| crystal | space group | system | measured | functional | remark | directionally averaged hole effective mass (harmonic mean) [mₑ] |
|---|---|---|---|---|---|---|
| kyanite (Al2SiO5) | P-1 | at 3 GPa | - | mBJ | - | 2.689 |
| BaCaO6Zr2 | I-42m, #121 | on the lattice of SrCaZr2O6 | - | DFT-r2SCAN | - | 1.325 |
| Mg2O6SiSn | R3, #146 | -1.5% biaxial strain in the (0001) plane | - | PBEsol+D3(BJ) | doubtful | 1.947 |
| Cl5Li2Lu | I4/m, #87 | - | - | WC | doubtful | 1.270 |
| ZrHf2S6 | P-3m1 | - | - | rev-vdW-DF2 | - | 0.709 |
| AlAs6Ga6Sb | Cm, #8 | +0.8% biaxial strain in the (001) plane | - | DFT-PBEsol | doubtful: the gap is so narrow that the bands may be inverted | 0.058 |
| BN | P6_3/mmc, #194 | +1% biaxial strain in the (0001) plane | - | DFT (LDA) | doubtful | 1.101 |
| SnGeSiO6 | P2 | - | - | DFT-r2SCAN | doubtful | 2.751 |
| NaAs | P212121 | at 1 GPa | - | TPSS | - | 0.635 |
| TiO2 | P6422 | -1% biaxial strain in the (0001) plane | unstrained TiO2 (anatase, I41/amd): hole mass = 0.8 m_e | DFT-PBEsol | doubtful | 1.659 |
| CuK5Sb2 | R-3m, #166 | +2.4% biaxial strain in the (0001) plane, other dimensions held | - | DFT (LDA) | doubtful | 0.983 |
| CdPbTe2 | P3m1, #156 | - | - | r2SCAN+rVV10 | - | 0.511 |